Calculations on La₄OSe₃ in Pm3̄m with DFT-PBEsol (remark: doubtful: the cell and its end members may not have kept one structure) yield a mixing energy relative to LaSe and LaO in the Fm3̄m structure of 245.5 meV/atom.